| Compound | Functional | Remark | Static relative permittivity |
|---|---|---|---|
| amorphous silicon aluminum boron barium oxynitride (Al/(Si+Al+B+Ba) = 0.23, B/(Si+Al+B+Ba) = 0.12, Ba/(Si+Al+B+Ba) = 0.08, N/(N+O) = 0.48) | r²SCAN | a learned potential made the glass | 7.693 |
| a-Ge0.3Sb0.08Te0.27Se0.35 | r²SCAN | a learned potential made the glass | 17.642 |
| a-Hf0.4Si0.32Al0.28O1.86 | r²SCAN | a learned potential made the glass | 10.577 |
| amorphous Si68Ge32 oxide | r²SCAN | a learned potential made the glass | 4.197 |
| a-Hf0.51Al0.3La0.19O1.755 | r²SCAN | a learned potential made the glass | 17.373 |
| a-Hf0.55La0.39Ti0.06O1.805 | r²SCAN | a learned potential made the glass | 20.869 |
| a-Al0.57Si0.26B0.1Y0.07O1.63 | r²SCAN | a learned potential made the glass | 6.838 |
| a-Ge0.23Te0.3Se0.47 | r²SCAN | a learned potential made the glass | 13.109 |